First-principles data

Within r2SCAN, CsAgO [I4/mmm] is found to have a harmonic average of the effective mass of holes over crystal directions of 2.430 m0. Within GFN1-xTB (tight binding), ordered Hf0.25Ti0.25Zr0.5S2 [No. 21] (remark: doubtful) is found to have a harmonic average of the effective mass of holes over crystal directions of 0.701 m0. tetragonal zirconium oxide sulfide [No. 129] (uniaxial strain ∥ [110]: +2%) was studied in PW91, where its harmonic average of the effective mass of holes over crystal directions equals 0.464 m0. A 2D sheet of PtSSe was studied in LDA, where its harmonic average of the effective mass of holes over crystal directions equals 0.860 m0. Within rev-vdW-DF2, MgGeO2 [No. 8] (remark: doubtful) is found to have a harmonic average of the effective mass of holes over crystal directions of 1.834 m0. Within r2SCAN, silicon(IV) oxide (SiO2) [No. 74] (remark: doubtful) is found to have a harmonic average of the effective mass of holes over crystal directions of 1.897 m0. Within PBEsol, ordered MgSn0.5Ge0.5N2 [No. 7] (uniaxial strain ∥ [001]: +1%) is found to have a harmonic average of the effective mass of holes over crystal directions of 0.493 m0, a strain energy of 0.685 meV atom⁻¹ and a uniaxial stress (tension positive) of 1.820 GPa. C5Si [No. 156] (+1.5% (0001) biaxial strain) was studied in PBE, where its harmonic average of the effective mass of holes over crystal directions equals 0.521 m0. Within PBE, Rb2Pd3Te4 [No. 70] (uniaxial strain ∥ [100]: +1%) is found to have a harmonic average of the effective mass of holes over crystal directions of 0.753 m0, a strain energy of 0.193 meV atom⁻¹ and a uniaxial stress (tension positive) of 0.189 GPa. CaZn3O4 [R3m] was studied in PBE, where its harmonic average of the effective mass of holes over crystal directions equals 1.024 m0. Within PBEsol, Mg3Zn2O5 [R-3m] is found to have a harmonic average of the effective mass of holes over crystal directions of 1.188 m0, a Hill shear modulus of 94.67 GPa, a Hill Young's modulus EH of 239.2 GPa, an elastic stiffness constant C11 of 311.6 GPa and an elastic stiffness constant C12 of 100.4 GPa. Within PBE, Ge2SSe3 [C2] (remark: doubtful) is found to have a harmonic average of the effective mass of holes over crystal directions of 0.533 m0. Li4TaBiNb2O12 [No. 146] (uniaxial strain ∥ [0001]: -3%) was studied in optB88-vdW (remark: doubtful), where its harmonic average of the effective mass of holes over crystal directions equals 6.055 m0. lonsdaleite (C) [P63/mmc] was studied in RPBE, where its harmonic average of the effective mass of holes over crystal directions equals 0.456 m0. Experimentally, C (diamond, Fd-3m) has a hole mass of 0.75 m_e (300 K, density-of-states). Within TPSS, Hf3ZrS8 [P-4m2] is found to have a harmonic average of the effective mass of holes over crystal directions of 0.400 m0. Li2NbBiO6 [No. 148] was studied in PBEsol, where its harmonic average of the effective mass of holes over crystal directions equals 2.158 m0.